Simulation summary

[r2SCAN meta-GGA] CsMoF4 [P1]: ρ = 4.02 g/cm3, energy above the convex hull of competing phases = 50 meV per atom, E_coh = 4.41 eV atom⁻¹
[r2SCAN meta-GGA] Li₃Ti₅Al₈ [P4/mmm]: atomic volume = 16.1 Å3/atom
[r2SCAN+rVV10] MnGaSb₂O₆ [P1]: bulk modulus B = 43 GPa
[r2SCAN+U] CsCoFeO4 [P31c]: net magnetization = 0.00 Bohr magnetons per atom